First-principles data

With rev-vdW-DF2, we obtain for Sn2RbP2 (R-3m) a magnetic moment per atom of 0.00 μB per atom. With r²SCAN+rVV10, we obtain for Nb2SeO6 (Imm2) a magnetic moment per atom of 0.00 μB per atom. Calculations on Mg5B4 (P-3m1) with r²SCAN yield a magnetic moment per atom of 0.00 μB per atom. With r²SCAN, we obtain for AlCo4Hf3 (P4/mmm) a magnetic moment per atom of 0.38 μB per atom. With r²SCAN, we obtain for HfY2Si (Pnma) a magnetic moment per atom of 0.00 μB per atom. With r²SCAN+rVV10, we obtain for ruthenium tetroxide (RuO4) (I-43m) a magnetic moment per atom of 0.00 μB per atom. Calculations on AlGa3O3 (P-3) with r²SCAN yield a magnetic moment per atom of 0.00 μB per atom. Calculations on MnZrYB6 (Pbam) with r²SCAN yield a magnetic moment per atom of 0.00 μB per atom. With r²SCAN+rVV10, we obtain for zirconyl oxalate (ZrO(C2O4)) (Pnma) a magnetic moment per atom of 0.00 μB per atom. With r²SCAN, we obtain for NbYTlO2 (I4/mmm) a magnetic moment per atom of 0.00 μB per atom. With r²SCAN+rVV10, we obtain for Bi2Be3P4 (Pna2_1) a magnetic moment per atom of 0.00 μB per atom. Calculations on Sn4Si (P3) with r²SCAN yield a magnetic moment per atom of 0.00 μB per atom. Calculations on TcBaO3 (Pm-3m) with HSE06 yield a magnetic moment per atom of 0.00 μB per atom. With r²SCAN, we obtain for Ga3NiLa2 (P6/mmm) a magnetic moment per atom of 0.00 μB per atom. Calculations on antiperovskite lithium oxybromide with r²SCAN yield a magnetic moment per atom of 0.00 μB per atom. Calculations on SnInMn2Ti4 (P-4m2) with r²SCAN yield a magnetic moment per atom of 0.11 μB per atom. With r²SCAN, we obtain for BaGe2NbN5 (P2_1) a magnetic moment per atom of 0.00 μB per atom. Calculations on WVO4 (Pbcn) with r²SCAN (remark: the magnetic order is undecided) yield a magnetic moment per atom of 0.00 μB per atom. Calculations on BiCu5Y2 (Amm2) with r²SCAN yield a magnetic moment per atom of 0.00 μB per atom. Calculations on CaSeO4 (P3121) with r²SCAN yield a magnetic moment per atom of 0.00 μB per atom. Calculations on ordered GeSe0.5S0.5 (P3m1) with rev-vdW-DF2 yield a magnetic moment per atom of 0.00 μB per atom. With r²SCAN+rVV10, we obtain for β-krypton difluoride a magnetic moment per atom of 0.00 μB per atom. With r²SCAN, we obtain for BaPt5In2 (Pnma) a magnetic moment per atom of 0.00 μB per atom. Calculations on AlInSr2O5 (Pbcn) with r²SCAN yield a magnetic moment per atom of 0.00 μB per atom.